Computed values

* TiZrBa2O6 (Fm-3m, cubic): DFT (PBEsol) ε(0) 103.6
* Al2InN3 (Immm, orthorhombic): DFT (PBEsol) (remark: doubtful) ε(0) 118.8